Calculated properties

Crystal  Symmetry  Functional  Remark  Calculated VBM–CBM gap [eV]
C2H3AgN3O4Re  P-1  HSE06  -  4.0
InLa6Pt2  C2/m  r2SCAN  -  0.0
Al2Se4Sn  I4/m  HSE06  -  1.2
ordered Sr0.75Ca0.25F2  I4/mmm  HSE06  -  9.1
Ag6CaSn2  P4/mmm  HSE06  -  0.0
Sr2GaSnSe5  Cmc21  HSE06  -  0.0
Ba2GaSbO6  Fm-3m  HSE06  -  2.1
CaLaY  P4/nmm  r2SCAN  -  0.0
LiCmF4  I41/a  r2SCAN  -  4.9
AgOSc3  Pm-3m  r2SCAN  -  0.0
Br6Na2PuRb  R3  HSE06  -  3.5
C11H18F3NO3  P21/m  HSE06  -  5.5
K2O4PtRa  I-4m2  HSE06  -  1.1
Ir2PtRh8  C2/m  HSE06  -  0.0
AsBiIn2  I-42d  r²SCAN+rVV10  -  0.0
Na2RhF5  Cmcm  HSE06  -  2.9
Cl6Cu2K2Li  C2/m  HSE06  -  0.0
CmPdBi  F-43m  HSE06  -  0.0
BiBr6CsIn2  R3  r²SCAN+rVV10  -  1.9
CuS2V  R3m  HSE06  -  1.4
barium zinc orthosilicate (BaZnSiO4)  Cm  HSE06  -  5.4
Y3Ag4MnS8  C2/m  HSE06  -  0.5
AcBaBiO4  Imma  r2SCAN  -  2.4
Cu2Mg2Pd  R-3m  r2SCAN  -  0.0
Dy6O12Te  R-3  r2SCAN  4f levels left out  3.5
Cl9K3Mg2Pb  P-3m1  HSE06  -  5.2
IrO12Sm6  R-3  HSE06  4f levels left out  2.1
Ga2HfCl6  P-31m  HSE06  -  3.8
K2MgO6Pd2  C2/m  HSE06  -  3.2
ordered RbSe1.25S0.75  C2/m  r²SCAN+rVV10  -  0.0
CoMg6O8Zn  P4/mmm  HSE06  -  4.3
Ce2Np2S7  Imm2  HSE06  -  0.8